Calculated properties

C2H4 on low-cristobalite SiO2(101) with OSiMe3 and OH densities of 2.4 and 2.4 per nm², respectively, coverage 0.61 per nm², intact; r²SCAN+rVV10 (remark: one of several forms of this termination); deformation energy of the substrate 0.03 eV; E(adsorbate in adsorbed geometry) − E(relaxed free adsorbate) 0.00 eV; interaction term of the adsorption energy, with adsorbate and surface in their deformed geometries -0.36 eV; nonlocal dispersion contribution to the adsorption energy -0.21 eV; zero-point energy change upon adsorption (ΔZPE) 0.04 eV; largest harmonic wavenumber of the adsorbed species 3222 cm^-1